formula	case	theory	normal translational energy E_n of Cl at time 8.8 fs [eV]	normal translational energy E_n of Cl at time 17.8 fs [eV]	normal translational energy E_n of Cl at time 26.8 fs [eV]	normal translational energy E_n of Cl at time 37.3 fs [eV]	normal translational energy E_n of Cl at time 46.3 fs [eV]	normal translational energy E_n of Cl at time 56.8 fs [eV]
hydroxylated α-Al2O3(0001), with 15.3 bridging OH per nm², then modified (OH replaced by Cl: 0.7 per nm²)	recoil ejection of Cl from the surface, one trajectory with 6.358 eV imparted along the outward normal to the topmost atom, Cl, held to the surface by 1 Cl-Al bond, 1.37 nm² surface cell at 0 K	r2SCAN molecular dynamics	6.13	5.69	5.22	4.70	4.30	3.91